DFT results

HSE predicts that Ni on Si's site in diamond cubic Si (space group Fd-3m) (charge -1, spin 1/2, about Cs symmetry, nucleus: Si with 1 Ni at 2.27 Å and 3 Si at 2.35 to 2.39 Å, 2.27 Å from the atom with the most spin, mean of 2 alike) (remark: not the lowest state that a search found; the ground state is unsure; the isotropic part lacks core polarization) has an isotropic ²⁹Si hyperfine coupling a of -105 MHz and an axial ²⁹Si hyperfine coupling b (A∥ = a + 2b) of -8.34 MHz.
r2SCAN+rVV10 predicts that methoxo(methyl)bis(methylcyclopentadienyl)hafnium adsorbed on Cu2O(100) model of the Cu native oxide, with 5.6 bridging OH sites per nm² (1.43 nm² cell) has a shortest distance from the molecule's O to the surface's H of 2.03 Å and a net Bader charge of the adsorbed molecule of 0.01 e.
scalar-relativistic CCSD(T) predicts that an isolated pair of neutral Al and Sc atoms (lowest electronic state found, spin-unrestricted) (remark: unlike r2SCAN's) has a net number of unpaired spins (1.1 Å apart) of 0.00 and a net number of unpaired spins (1.8 Å apart) of 0.00.
PBEsol on HSE06 geometries gives P incorporated on the Si sublattice adjacent to a H interstitial defect in alpha-quartz SiO2 (charge -1, spin 1/2, about C1 symmetry, nucleus: O with 1 Si at 1.59 Å and 1 P at 1.73 Å, 1.73 Å from the atom with the most spin) (remark: this charge is never the stable one) an isotropic ¹⁷O hyperfine coupling a of -32.3 MHz, an axial ¹⁷O hyperfine coupling b (A∥ = a + 2b) of -14.0 MHz, a quadrupole coupling eQVzz/h of ¹⁷O of -5.15 MHz and a net spin on the atom (in its Voronoi cell) of 0.091 electrons.
r2SCAN on r2SCAN+rVV10 geometries predicts that a C atom (bonded to 2 H and 2 C; one of 2 alike) of intact adsorbed (benzene)(1,3-cyclohexadiene)ruthenium on bare TiN(100) (coverage 0.86 per nm²) (remark: partly dissociated, with a bond stretched by over 18%) has a Bader charge of C (ground state) of 0.07 e.
RPBE//rev-vdW-DF2 predicts that H atom adsorbed on Mo(110) at a B precoverage of 24.0 nm⁻² (1.75 nm² cell) (remark: the same calculation in rev-vdW-DF2 missed its lab check on clean surfaces; the search may have missed a lower arrangement of the layer) has a formation energy (against H2(g)) of -0.75 eV.
HISS gives interstitial H in 4H-SiC (space group P63mc) (net spin 1 μB at charge 0 and 0 μB at charge -1, in a metastable form at charge -1) (remark: one charge is never the lowest (negative U); such values missed their lab check) a relaxation energy (charge 0, from the geometry of charge -1) of 0.75 eV, a Huang Rhys factor (charge 0, from the geometry of charge -1) of 11, an effective phonon energy (charge 0, along the 0/-1 configuration coordinate) of 66 meV, a relaxation energy (charge -1, from the geometry of charge 0) of 0.84 eV, a Huang Rhys factor (charge -1, from the geometry of charge 0) of 11 and an effective phonon energy (charge -1, along the 0/-1 configuration coordinate) of 73 meV.
r²SCAN gives a Ga atom (bonded to 4 O; 3.85 Å from the defect) at an O vacancy holding one H (charge +1; as H on metal; the missing O was bonded to 1 In, 1 Ga and 1 Zn; nearest metals Zn at 1.9 Å, In at 2.2 Å, Zn at 2.7 Å, Ga at 2.9 Å and In at 3.2 Å) in InGaZnO4 (amorphous, low density, 5.24 g/cm³) (remark: such values missed their lab check; a learned potential made the glass; the sign means little, as η is near 1) a quadrupole coupling C_Q of ⁷¹Ga of 17.2 MHz and a field-gradient asymmetry η of 0.91.
ωB97X-D3(BJ) gives gaseous As(tBu)Cl2⁺ (doublet, cation of: (tert-butyl)dichloroarsine) a Hirshfeld charge on the As atom of 0.51 e, a Hirshfeld charge on the tert-butyl ligand of 0.40 e, a Hirshfeld charge on each Cl atom of 0.04 e, a Hirshfeld spin population on the As atom of 0.49, a Hirshfeld spin population on the tert-butyl ligand of 0.30 and a Hirshfeld spin population on each Cl atom of 0.10.
r2SCAN+rVV10 gives the reaction O-H* + MoO2Cl2 → O-MoO2Cl* + HCl on wurtzite CoO(0001) with 5.7 bridging OH per nm² (a model of native cobalt oxide) (1.40 nm² cell) (remark: this method missed its lab check on barriers; a lower path may exist; a structure isn't fully relaxed; other bonds change too) a transition-state energy (relative to the separated reactants) of -1.64 eV.
rev-vdW-DF2 predicts that Sc2C (space group #164) has a shortest C-C distance of 3.305 Å, a shortest C-Sc distance of 2.270 Å and a shortest Sc-Sc distance of 3.114 Å.
r2SCAN-D4//ωB97X-D3(BJ) predicts that the gas-phase DEA reaction HfCl3 + e⁻ → HfCl2 + Cl⁻ (remark: not checked against measurements) has a thermochemical threshold energy at 0 K of 1.85 eV.
transition-state theory on r2SCAN+rVV10 (no better than guessing on published processes) predicts that the initial uptake of (cyclopentadienyl)tris(dimethylamido)hafnium after the inhibitor 1,3-dimethylimidazol-2-ylidene (100 Pa; a full layer wherever it stays) on clean (0001) surface of ruthenium in comparison with amorphous HfO2 bearing 6.7 OH per square nanometer (precursor at 10 Pa) (remark: this method missed its lab check on sticking probabilities; first steps on ideal surfaces, not a film's selectivity; one patch of a glass that a learned potential made; this approach missed its lab check on selectivity; uptake on Ru(0001) may be too low) has a log10 of the uptake rate on Ru(0001) over that on HfO2 (150 °C) of -44.4, a log10 of the uptake rate on Ru(0001) over that on HfO2 (250 °C) of -38.3 and a log10 of the uptake rate on Ru(0001) over that on HfO2 (350 °C) of -33.9.
B2GP-PLYP-D3(BJ)//ωB97X-D3(BJ) predicts that the gas-phase dissociative ionization e⁻ + Co(OAc) → Co + OAc⁺ (rearranged) + 2 e⁻ (remark: not checked against measurements; spin-contaminated; an electronic state is unsure) has a thermochemical threshold energy at 0 K of 10.92 eV.
DD-PBE0 gives Cl on O's site in amorphous In-Ga oxide (In:Ga = 2:1) (at an O site originally bonded to Ga at 1.85 Å, In at 2.07 Å, In at 2.11 Å) (remark: a learned potential made the glass; not checked against measurements; one site in one model; may include the glass's own relaxation) a transition level below conduction band (+1/-1) of -1.24 eV.
HISS gives a Si dangling bond with three Si back-bonds near the SiO2/Si0.75Ge0.25(001) interface, the Si0.75Ge0.25 strained to Si (0.8 Å into the Si0.75Ge0.25 from interface 2, total charge 0, reaction: Si• + HF → Si-F + H) (remark: one path at one site in one model; the released atom ends up bonded, not free; not checked against measurements) a forward barrier of 1.26 eV.
GGA-PBEsol predicts that Al_Cu at the 1/2⟨110⟩ edge dislocation in Cu (space group #225) (Burgers vector 1/2⟨110⟩, line along ⟨112⟩, glide plane (111), one defect per 8.7 Å of line) has a distance from Al to its nearest atom (in the bulk) of 2.54 Å and a Löwdin charge of Al (in the bulk) of -1.28 e.
LDA gives polar orthorhombic (Pca21) ZrO2 with Mg on 3.12% of the cation sites and compensating vacancies on 1.56% of the O sites ((111) film at -2% biaxial strain, one quasi-random Zr31MgO63 cell, uniform polarization reversal through the tetragonal structure) (remark: not checked against measurements; probably an upper bound) a switching barrier of 22.7 meV per formula unit.
r2SCAN-D4//ωB97X-D3(BJ) predicts that gaseous CoOI2 (name: diiodooxocobalt) (remark: a ground state's spin is unsure; an electronic state is unsure) has an electronic energy of the quartet relative to the sextet of -0.56 eV.
r2SCAN ΔSCF on r2SCAN+rVV10 geometries gives a C atom (bonded to 3 H and C; C-C 1.50 Å) of gaseous acetylacetone (enol) (Hacac) (isolated molecule) a core-level C 1s binding energy (from the vacuum level, calibrated to one measured line) of 290.88 eV, a core-level C 1s binding-energy shift (relative to C bonded to 4 H in gaseous CH4) of 0.04 eV, an initial-state part of the C 1s shift (relative to C bonded to 4 H in gaseous CH4) of 0.69 eV and a final-state (screening) part of the C 1s shift (relative to C bonded to 4 H in gaseous CH4) of -0.65 eV.
r2SCAN+rVV10 on r2SCAN geometries predicts that a single Ru impurity in carbon-doped silicon oxide (SiCOH) with 25% CH2 bridging (charge +3, Fermi level at mid-gap, mean over cells' lowest sites) (remark: not checked against measurements; the glass is a bond-switching model; an electronic state is unsure) has a solution energy (against bulk Ru) of 11.48 eV and a solution energy (against a free Ru atom) of 4.81 eV.
r2SCAN on r2SCAN+rVV10 geometries gives an O atom (in Cl2HMoO; bonded to Mo) of reacted MoO2Cl2 (split into Cl2HMoO (with H from the slab, on Ge) and O (on Si)) on Si0.5Ge0.5(100)(2×1) surface with one hydrogen atom bonded to each end of every dimer (coverage 0.82 per nm²) (remark: one random arrangement of the alloy; other products may be lower; less sure, as electrons probably drifted into a level that the hole pulls down) a Bader charge of O (with the core hole, counting its charge) of -0.51 e and an adsorbate's gain of Bader electrons with the core hole (which overstates the charge transfer) of 0.59.
rev-vdW-DF2//r2SCAN+rVV10 gives the reaction SiCl2(g) → SiCl2* (addition to dangling bonds; the Si atom bridges the two sites) at the two atoms of one dimer (bare Ge and bare Ge) on otherwise H-terminated Ge(001)-(2×1) (2.56 nm² cell) (remark: not checked against measurements; one of the step's bonds has already formed) an adsorption energy before reaction (negative if bound) of -1.15 eV.
r²SCAN predicts that Ge on Si's site in beta-Si3N4 (space group P63/m) (net spin 0 μB at charge 0 and 1 μB at charge -1) (remark: one charge is never the lowest (negative U)) has a mass-weighted displacement ΔQ between the charge states (0/-1) of 2.52 amu^½ Å and a largest displacement of an atom between the charge states (0/-1) of 0.24 Å.